Calculations on a single WS₂ sheet placed on a single polar sheet of CuInP₂Se₆ ((2×2)/(1×1) heterostructure, polar layer lattice-matched by strain, upon switching its polarization from away from to toward WS₂) with HSE06-D3(BJ) on r²SCAN+rVV10 geometries (remark: not checked against measurements) yield a Δ[φ(vacuum above) − φ(vacuum below)] of 0.751 V. With HSE06 on r²SCAN geometries, we obtain for a Zn atom (bonded to 4 O; 2.98 Å from the defect) at an O vacancy holding two H (charge +2; as one H on metal and a hydroxyl; the missing O was bonded to 2 In and 1 Zn; nearest metals In at 2.0 Å, Zn at 2.5 Å, Zn at 2.8 Å, Zn at 3.7 Å and Ga at 4.0 Å) in amorphous InGaZnO4 of low density (4.75 g/cm³) (remark: such values missed their lab check; a learned potential made the glass; includes a lasting rearrangement of the glass) a ⁶⁷Zn quadrupole coupling constant (C_Q) of 20.4 MHz. With r²SCAN + Landauer transport, we obtain for O interstitial at the asymmetric Σ75 (3 -4 0)/(2 -11 10) grain boundary in fcc Rh (misorientation 52.2°) (number 2 of 164 candidate sites, most stable first, ranked by a machine-learned force field, solute areal density 0.92 nm⁻²) (remark: this method missed its lab check on pure metals' clean boundaries; the solute changed the boundary's structure) a ΔγGB (specific resistance change from the clean GB) of 0.012 fΩ m², a Sharvin-corrected specific resistance of 0.426 fΩ m², a mean electron reflectivity seen from the (3 -4 0) grain of 50.1 %, a mean electron reflectivity seen from the (2 -11 10) grain of 49.5 % and a Landauer–Büttiker conductance per unit area of 1.169 ×10¹⁵ S/m². With r2SCAN, we obtain for a Ge dangling bond (backed by two Si and one Ge) near the interface of SiO2 on relaxed Si0.75Ge0.25(001) (0.9 Å into the Si0.75Ge0.25 from interface 1, total charge +1, reaction: Ge-H + H on an anion → bare Ge + H2) (remark: one path at one site in one model; the same calculation in HSE06 missed its lab check) a ΔE of the transition state vs. lone neutral DB, free H₂ and one hole at E_VBM(Si₀.₇₅Ge₀.₂₅) of 0.87 eV and an energy of the final state with respect to the bare neutral dangling bond, a free H₂ molecule and a hole at the Si₀.₇₅Ge₀.₂₅ valence band maximum of 0.41 eV. With RPBE//rev-vdW-DF2, we obtain for the decomposition of adsorbed cyclo[CH₂CH₂CHCHCH] to adsorbed cyclopentadiene and adsorbed H on Co(0001) (remark: not checked against measurements) a surface reaction energy ΔE, each adsorbate in its own cell of -0.18 eV. Calculations on an O atom (bonded to 2 In and 2 Zn; 3.36 Å from the defect) at interstitial H (charge +1; as a hydroxyl; nearest metals Zn at 2.4 Å, In at 2.7 Å, In at 2.7 Å, Zn at 2.8 Å and In at 2.9 Å) in amorphous In-Zn oxide (In:Zn = 2:1) with r2SCAN (remark: such values missed their lab check; a learned potential made the glass; includes a lasting rearrangement of the glass) yield a ¹⁷O quadrupolar coupling constant C_Q of -3.32 MHz and a quadrupolar asymmetry parameter ηQ of 0.19. Calculations on Ta(NMe2)5 adsorbed on TiN(111), with a full layer of O in the places of the next N, and H on one O in three (coverage 0.62 per nm², reacted: TaC10H31N5 (with H from the surface, unbound)) with vdW-DF2 (remark: not checked against measurements; an idealized termination; other products may be lower) yield a reactive adsorption energy from the gas (negative if exothermic) of -1.25 eV. Calculations on Ir adatom on free-standing 1L 1H-MoTe₂ with one top-face Te atom exchanged for O with rev-vdW-DF2 on r²SCAN+rVV10 geometries (remark: not checked against measurements; may not be converged; a trap on the path costs more to leave; from below, a trap on the path costs more to leave) yield a permeation barrier through the sheet from the upper side, relative to the adsorption site where the atom lands of 0.37 eV and an activation energy for passing through the sheet from below, starting from the landing site of 0.15 eV. Calculations on F atom transfer from adsorbed AlFI₂ to the Al-terminated Al₃Ta(110) surface, leaving AlI₂* with harmonic transition-state theory on r²SCAN+rVV10//rev-vdW-DF2 (remark: the same calculation in rev-vdW-DF2 missed its lab check on barriers) yield a log10 of the forward rate constant in s⁻¹ at 200 °C of 4.8, a log10 of the forward rate constant in s⁻¹ at 300 °C of 6.3, a log10 of the forward rate constant in s⁻¹ at 400 °C of 7.3, a log10(k_rev/s⁻¹) at 300 °C, per site at unit coverages of 12.4 and a log10 of the reaction probability per incident gas molecule at 300 °C of 0.0. With transition-state theory on HSE06-D3(BJ)//r²SCAN+rVV10, we obtain for the reaction Ru(chd)(CO)3 → Ru(chd)(CO)2* + CO (Ru(chd)(CO)3 = tricarbonyl(1,3-cyclohexadiene)ruthenium) at a full inhibitor layer of acetylacetone (enol) (bound by Hacac + NH2* → C5H7O2* + NH3; 3.4 per nm²), less one molecule per cell, on amorphous Si3N4 with 4.3 NH2 and 4.3 NH per nm² (1.16 nm² cell, gas at 10 Pa) (remark: not checked against measurements; a lower path may exist; from a constrained structure, not a true saddle; its edge-sharing tetrahedra may be unusually reactive; one patch of a glass that a learned potential made; the slab has a lower form; with estimated vibrations) a log10 k_fwd (k_fwd in s⁻¹, adsorbed reactant) at 250 °C of -10.7. Calculations on Pca21-phase ZrO₂ with tin on 3.12% of its cation sites and charge-uncompensated vacancies on 3.12% of its O sites (unstressed, one Zr₃₁SnO₆₂ SQS, uniform polarization inversion, SA-type oxygen displacement across the cation planes, Pbcm structure on the path) with PBEsol (remark: the same calculation in r2SCAN+rVV10 missed its lab check; real films switch at far lower fields) yield an Ec (intrinsic, max. path slope, forward) of 13.3 MV/cm and an ideal coercive field from the steepest point of the switching energy profile, backward of 11.8 MV/cm. Calculations on an N vacancy near the interface of Si3N4 on Si(111) (1.2 Å into the amorphous Si3N4 from interface 2, at a site bonded to 3 Si) with HSE06 (remark: one site in one model; this method missed its lab check) yield a (0/-1) charge transition level above the VBM of amorphous Si₃N₄ of 2.33 eV and a conduction band minimum of amorphous Si₃N₄ minus the (0/-1) charge transition level of 2.12 eV.